1. amorphous hafnium zirconium yttrium silicon oxynitride (Zr/(Hf+Zr+Y+Si) = 0.2, Y/(Hf+Zr+Y+Si) = 0.15, Si/(Hf+Zr+Y+Si) = 0.11, N/(N+O) = 0.35): r²SCAN+rVV10 (remark: a learned potential made the glass) harmonic heat capacity (100 K) 0.130 J/(g K), harmonic heat capacity (150 K) 0.195 J/(g K), harmonic heat capacity (200 K) 0.245 J/(g K), harmonic heat capacity (250 K) 0.284 J/(g K), harmonic heat capacity (300 K) 0.313 J/(g K), harmonic heat capacity (400 K) 0.350 J/(g K)
2. amorphous Hf$_{0.88}$La$_{0.12}$O$_{1.94}$: r²SCAN+rVV10 (remark: a learned potential made the glass) harmonic heat capacity (100 K) 0.120 J/(g K), harmonic heat capacity (150 K) 0.176 J/(g K), harmonic heat capacity (200 K) 0.219 J/(g K), harmonic heat capacity (250 K) 0.252 J/(g K), harmonic heat capacity (300 K) 0.275 J/(g K), harmonic heat capacity (400 K) 0.305 J/(g K)
3. amorphous Co$_{0.69}$B$_{0.31}$: r²SCAN (remark: a learned potential made the glass) harmonic heat capacity (100 K) 0.217 J/(g K), harmonic heat capacity (150 K) 0.320 J/(g K), harmonic heat capacity (200 K) 0.388 J/(g K), harmonic heat capacity (250 K) 0.434 J/(g K), harmonic heat capacity (300 K) 0.465 J/(g K), harmonic heat capacity (400 K) 0.503 J/(g K)
4. amorphous Si$_{0.56}$C$_{0.31}$H$_{0.07}$O$_{0.06}$ (mass density 2.171 g cm⁻³): r²SCAN+rVV10 (remark: a learned potential made the glass) harmonic heat capacity (100 K) 0.230 J/(g K), harmonic heat capacity (150 K) 0.403 J/(g K), harmonic heat capacity (200 K) 0.552 J/(g K), harmonic heat capacity (250 K) 0.675 J/(g K), harmonic heat capacity (300 K) 0.772 J/(g K), harmonic heat capacity (400 K) 0.908 J/(g K)
5. amorphous Cu50Mo50: r²SCAN (remark: a learned potential made the glass; the alloy has partly unmixed; some cells are partly ordered) harmonic heat capacity (100 K) 0.198 J/(g K), harmonic heat capacity (150 K) 0.250 J/(g K), harmonic heat capacity (200 K) 0.275 J/(g K), harmonic heat capacity (250 K) 0.287 J/(g K), harmonic heat capacity (300 K) 0.295 J/(g K), harmonic heat capacity (400 K) 0.302 J/(g K)
6. amorphous C-Si (46 at.% Si, balance C, mass density 2.572 g cm⁻³): r²SCAN+rVV10 (remark: a learned potential made the glass; the glass is under strong stress) harmonic heat capacity (500 K) 1.04 J/(g K), harmonic heat capacity (600 K) 1.10 J/(g K)
7. amorphous aluminum silicon oxynitride (Si/(Al+Si) = 0.35, N/(N+O) = 0.48): r²SCAN+rVV10 (remark: a learned potential made the glass) harmonic heat capacity (500 K) 0.991 J/(g K), harmonic heat capacity (600 K) 1.05 J/(g K)
8. amorphous Co56Al19Ga14Zr11: r²SCAN (remark: a learned potential made the glass) harmonic heat capacity (100 K) 0.239 J/(g K), harmonic heat capacity (150 K) 0.318 J/(g K), harmonic heat capacity (200 K) 0.359 J/(g K), harmonic heat capacity (250 K) 0.382 J/(g K), harmonic heat capacity (300 K) 0.396 J/(g K), harmonic heat capacity (400 K) 0.410 J/(g K)
9. amorphous S$_{0.83}$Ge$_{0.17}$: r²SCAN+rVV10 (remark: a learned potential made the glass) harmonic heat capacity (100 K) 0.323 J/(g K), harmonic heat capacity (150 K) 0.423 J/(g K), harmonic heat capacity (200 K) 0.489 J/(g K), harmonic heat capacity (250 K) 0.532 J/(g K), harmonic heat capacity (300 K) 0.560 J/(g K), harmonic heat capacity (400 K) 0.592 J/(g K)
10. amorphous Ta51Si34Hf15 oxide: r²SCAN+rVV10 (remark: a learned potential made the glass) harmonic heat capacity (100 K) 0.145 J/(g K), harmonic heat capacity (150 K) 0.213 J/(g K), harmonic heat capacity (200 K) 0.266 J/(g K), harmonic heat capacity (250 K) 0.309 J/(g K), harmonic heat capacity (300 K) 0.342 J/(g K), harmonic heat capacity (400 K) 0.389 J/(g K)
11. amorphous Zr$_{0.59}$Y$_{0.31}$Ta$_{0.1}$O$_{1.9}$: r²SCAN+rVV10 (remark: a learned potential made the glass) harmonic heat capacity (500 K) 0.501 J/(g K), harmonic heat capacity (600 K) 0.517 J/(g K)
12. amorphous Mo$_{0.54}$Fe$_{0.4}$P$_{0.06}$: r²SCAN (remark: a learned potential made the glass; some cells are partly ordered) harmonic heat capacity (100 K) 0.195 J/(g K), harmonic heat capacity (150 K) 0.253 J/(g K), harmonic heat capacity (200 K) 0.281 J/(g K), harmonic heat capacity (250 K) 0.296 J/(g K), harmonic heat capacity (300 K) 0.305 J/(g K), harmonic heat capacity (400 K) 0.315 J/(g K)